Computed values

According to rev-vdW-DF2//r2SCAN+rVV10, O adsorbed on clean Ru(0001), coverage 15.9 nm⁻² (0.76 nm² cell) (remark: r2SCAN+rVV10 missed its lab check on level shifts) has a vacuum level relative to the Fermi level of 6.47 eV and a work function change upon surface modification of 1.24 eV.
At the RPBE//r2SCAN+rVV10 level, the adsorbate-free CoSi<sub>2</sub> (111) facet ending in a Si–Co–Si sandwich (1.10 nm² cell) shows a vacuum level relative to the Fermi level of 5.05 eV.
At the r2SCAN+rVV10 level, F/c-TaN(100) (cubic phase) with 2.6 F atoms nm⁻² adsorbed on the originally clean surface (0.77 nm² cell) (remark: the starting surface has a lower form) shows a vacuum level relative to the Fermi level of 4.39 eV and a work function change upon surface modification of 1.27 eV.
At the r2SCAN+rVV10 level, pseudomorphic Nb on bare WC(0001), ending in W (2 monolayers) shows a vacuum level relative to the Fermi level of 4.76 eV, a d<sub>min</sub>(first layer–W_sub) of 2.80 Å, a first-layer Bader charge per atom of 0.28 e, a magnitude of the topmost atomic layer's Hirshfeld magnetic moment per atom (spin only) of 0.00 μB and a d-band center of the top layer relative to the Fermi level of 0.87 eV.
At the RPBE on rescaled r2SCAN geometries level, a freestanding 1.78-nm-thick (111)-oriented thin film of Ir (Fm-3m, #225) (8 atomic layers, with 7.8 O atoms/nm² adsorbed in an ordered layer on the top face) (remark: this method missed its lab check on elements' work functions) shows an average work function of the top and bottom surfaces of 5.60 eV.
According to rev-vdW-DF2, the OH(ads) layer on ScSi(010) (Sc/Si-term., c < a < b) (1.16 nm² cell) (remark: the surface itself rearranges) has a work function at a coverage of 6.9 per nm² of 3.42 eV, a layer-averaged Bader charge of the adsorbates at a surface density of 6.9 nm⁻² of -0.72 e, a work function at a coverage of 8.6 per nm² of 3.42 eV, a layer-averaged Bader charge of the adsorbates at a surface density of 8.6 nm⁻² of -0.71 e, a work function at a coverage of 10.3 per nm² of 3.49 eV and a layer-averaged Bader charge of the adsorbates at a surface density of 10.3 nm⁻² of -0.71 e.
According to RPBE on rescaled r2SCAN geometries, a freestanding NW (wire axis ∥ [100], D = 1.26 nm) of WSi<sub>2</sub> (I4/mmm, #139) (30 atoms per repeat, as W10Si20) (remark: this method missed its lab check on elements' work functions) has a workfunction ϕ of 4.52 eV.
At the r2SCAN+rVV10 level, a full inhibitor layer of hexamethyldisilazane (bound by SiMe3(NHSiMe3) → SiC3H10N* + SiC3H9*) on bare Mo(110) slab (1.54 nm² cell, 1.3 molecules per nm²) shows an electronic work function (eWF) of 3.41 eV.
According to rev-vdW-DF2, isolated Sr atom on substrate-free 1H-TaS<sub>2</sub> single layer with a through-thickness S divacancy, one S atom missing from each face at the same lateral site (where it lands, in a periodic sheet of 46 atoms) has a Φ (atom side) of 4.67 eV.
At the RPBE on rescaled r2SCAN geometries level, a freestanding NW (wire axis ∥ [100], D = 0.46 nm) of TiAl<sub>3</sub> (I4/mmm, #139) (D022 structure, 4 atoms per repeat, as Al3Ti) (remark: this method missed its lab check on elements' work functions) shows a workfunction ϕ of 3.70 eV.
At the r2SCAN+rVV10 level, a pseudomorphic Cu film on fcc Co(110) (1 monolayer) shows a vacuum level relative to the Fermi level of 4.56 eV, a d<sub>min</sub>(first layer–Co_sub) of 2.47 Å, a first-layer Bader charge per atom of -0.06 e, a magnitude of the topmost atomic layer's Hirshfeld magnetic moment per atom (spin only) of 0.03 μB and a d-band center of the top layer relative to the Fermi level of -2.51 eV.
At the r2SCAN+rVV10 level, a single Cs atom on free-standing graphene with an N-doped divacancy (4 rim C atoms replaced by N) (where it lands, in a periodic sheet of 70 atoms) shows a Φ (atom side) of 3.20 eV.
According to rev-vdW-DF2, an atomic Br adlayer on Mo/N-terminated β-Mo<sub>2</sub>N(001) (1.08 nm² cell) has a work function at a coverage of 8.3 per nm² of 5.63 eV, a layer-averaged Bader charge of the adsorbates at a surface density of 8.3 nm⁻² of -0.39 e, a work function at a coverage of 9.3 per nm² of 5.61 eV, a layer-averaged Bader charge of the adsorbates at a surface density of 9.3 nm⁻² of -0.37 e, a work function at a coverage of 11.1 per nm² of 5.13 eV and a layer-averaged Bader charge of the adsorbates at a surface density of 11.1 nm⁻² of -0.30 e.
According to PBEsol on rescaled r2SCAN geometries, a free-standing 1.8 nm thick (110) film of TiN (Fm-3m) (12 atomic layers) (remark: this method missed its lab check on elements' work functions) has a workfunction ϕ of 3.12 eV.
According to DFT-r2SCAN, a free-standing 0.45 nm diameter [100] nanowire of Cu (Fm-3m) (5 atoms per repeat) (remark: this method missed its lab check on elements' work functions) has a workfunction ϕ of 4.26 eV.
According to r2SCAN+rVV10, Pb grown pseudomorphically on monolayer WS<sub>2</sub> (2 monolayers) has a vacuum level relative to the Fermi level of 3.51 eV, a d<sub>min</sub>(first layer–S_sub) of 3.60 Å, a first-layer Bader charge per atom of 0.07 e and a magnitude of the topmost atomic layer's Hirshfeld magnetic moment per atom (spin only) of 0.00 μB.
At the RPBE on rescaled r2SCAN geometries level, a freestanding 0.84-nm-thick (110)-oriented thin film of AlRh (Pm-3m, #221) (4 atomic layers) (remark: this method missed its lab check on elements' work functions) shows a workfunction ϕ of 4.70 eV.
At the r2SCAN on rescaled PBEsol geometries level, a free-standing 0.4 nm thick (110) film of CoAl (Pm-3m) (2 atomic layers) (remark: this method missed its lab check on elements' work functions) shows a workfunction ϕ of 4.55 eV.
At the rev-vdW-DF2 level, an adlayer of TiCp on Si-terminated C49-TiSi2(021) (axes a < c < b) (1.9 nm² cell) shows a work function at a coverage of 3.7 per nm² of 3.70 eV, a layer-averaged Bader charge of the adsorbates at a surface density of 3.7 nm⁻² of 0.62 e, a work function at a coverage of 4.2 per nm² of 3.54 eV and a layer-averaged Bader charge of the adsorbates at a surface density of 4.2 nm⁻² of 0.59 e.
According to RPBE on rescaled r2SCAN geometries, a free-standing 0.44 nm diameter [100] nanowire of W (Im-3m) (3 atoms per repeat) (remark: this method missed its lab check on elements' work functions) has a workfunction ϕ of 3.87 eV.
At the rev-vdW-DF2 level, CHC overlayer on Rh(211) (1.07 nm² cell) shows a work function at a coverage of 4.7 per nm² of 4.50 eV, a layer-averaged Bader charge of the adsorbates at a surface density of 4.7 nm⁻² of -0.48 e, a work function at a coverage of 5.6 per nm² of 4.41 eV, a layer-averaged Bader charge of the adsorbates at a surface density of 5.6 nm⁻² of -0.48 e, a work function at a coverage of 6.6 per nm² of 4.24 eV and a layer-averaged Bader charge of the adsorbates at a surface density of 6.6 nm⁻² of -0.47 e.
At the rev-vdW-DF2 level, C adatom layer on the Si-terminated (112) face of tetragonal-phase MoSi<sub>2</sub> (1.24 nm² cell) (remark: the surface itself rearranges) shows a work function at a coverage of 2.4 per nm² of 4.65 eV, a layer-averaged Bader charge of the adsorbates at a surface density of 2.4 nm⁻² of -2.09 e, a work function at a coverage of 4.8 per nm² of 5.02 eV and a layer-averaged Bader charge of the adsorbates at a surface density of 4.8 nm⁻² of -2.12 e.
According to r2SCAN+rVV10, S adsorbed on clean Ni(100), coverage 4.2 nm⁻² (0.96 nm² cell) (remark: this method missed its lab check on level shifts) has a vacuum level relative to the Fermi level of 5.33 eV and a work function change upon surface modification of 0.27 eV.
According to rev-vdW-DF2//r2SCAN+rVV10, the NiAl(110) surface carrying 1.1 adsorbed sulfur atoms per nm², with no adsorbates beforehand (0.92 nm² cell) (remark: r2SCAN+rVV10 missed its lab check on level shifts) has a vacuum level relative to the Fermi level of 4.95 eV and a work function change upon surface modification of 0.07 eV.
According to r2SCAN+rVV10, pseudomorphic Ni/Mo(100) (2 monolayers) (remark: the slab's magnetism may be an artefact) has a vacuum level relative to the Fermi level of 4.10 eV, a d<sub>min</sub>(first layer–Mo_sub) of 2.53 Å, a first-layer Bader charge per atom of -0.36 e, a magnitude of the topmost atomic layer's Hirshfeld magnetic moment per atom (spin only) of 0.01 μB and a d-band center of the top layer relative to the Fermi level of -1.24 eV.
According to rev-vdW-DF2, CH<sub>3</sub>O(ads) on CoSi(100), mixed Co–Si termination (1.17 nm² cell) (remark: the surface itself rearranges; at best metastable in rev-vdW-DF2) has a work function at a coverage of 8.5 per nm² of 3.32 eV, a layer-averaged Bader charge of the adsorbates at a surface density of 8.5 nm⁻² of -0.79 e, a work function at a coverage of 10.2 per nm² of 3.10 eV, a layer-averaged Bader charge of the adsorbates at a surface density of 10.2 nm⁻² of -0.79 e, a work function at a coverage of 11.1 per nm² of 3.00 eV and a layer-averaged Bader charge of the adsorbates at a surface density of 11.1 nm⁻² of -0.80 e.
At the rev-vdW-DF2 level, CH(ads) on IrAl(110), mixed Al–Ir termination (1.02 nm² cell) shows a work function at a coverage of 11.7 per nm² of 4.09 eV and a layer-averaged Bader charge of the adsorbates at a surface density of 11.7 nm⁻² of -0.89 e.
According to PBEsol on rescaled r2SCAN geometries, a freestanding 1.98-nm-thick (110)-oriented thin film of Al<sub>2</sub>Cu (I4/mcm, #140) (19 atomic layers, both faces Al-terminated and cut 0.77 Å above the next Cu layer) (remark: this method missed its lab check on elements' work functions) has a workfunction ϕ of 4.39 eV.
According to r2SCAN+rVV10, a pseudomorphic Ta film on the bare cubic TaN(100) surface (3 monolayers) (remark: includes a change of the substrate itself; a soft, vacancy-free slab, unlike the real crystal; the slab's layers can slide, which moves energies by 0.2 eV) has a vacuum level relative to the Fermi level of 4.26 eV, a d<sub>min</sub>(first layer–N_sub) of 2.25 Å, a first-layer Bader charge per atom of 0.33 e, a magnitude of the topmost atomic layer's Hirshfeld magnetic moment per atom (spin only) of 0.00 μB and a d-band center of the top layer relative to the Fermi level of 0.77 eV.
At the rev-vdW-DF2 level, a layer of adsorbed (CH<sub>3</sub>)<sub>3</sub>CN on silicon-terminated TaSi<sub>2</sub> (10-12) (1.53 nm² cell) shows a work function at a coverage of 2.6 per nm² of 3.58 eV, a layer-averaged Bader charge of the adsorbates at a surface density of 2.6 nm⁻² of -1.39 e, a work function at a coverage of 3.3 per nm² of 3.59 eV, a layer-averaged Bader charge of the adsorbates at a surface density of 3.3 nm⁻² of -1.28 e, a work function at a coverage of 3.9 per nm² of 3.42 eV and a layer-averaged Bader charge of the adsorbates at a surface density of 3.9 nm⁻² of -1.33 e.
At the rev-vdW-DF2 level, the Si-terminated ZrSi<sub>2</sub>(021) surface with an adsorbed CN layer (lattice constants c < a < b) (0.92 nm² cell) (remark: the surface itself rearranges; at best metastable in rev-vdW-DF2; lies above a mixture of thinner and denser layers in rev-vdW-DF2; may be far too high, as forms that rebuild the surface were set aside) shows a work function at a coverage of 10.9 per nm² of 6.82 eV, a layer-averaged Bader charge of the adsorbates at a surface density of 10.9 nm⁻² of -1.56 e, a work function at a coverage of 14.2 per nm² of 6.28 eV and a layer-averaged Bader charge of the adsorbates at a surface density of 14.2 nm⁻² of -1.84 e.
At the rev-vdW-DF2 level, an adlayer of NH<sub>3</sub> on Al-terminated γ-TiAl(110) (1.37 nm² cell) shows a work function at a coverage of 5.8 per nm² of 2.06 eV and a layer-averaged Bader charge of the adsorbates at a surface density of 5.8 nm⁻² of -0.19 e.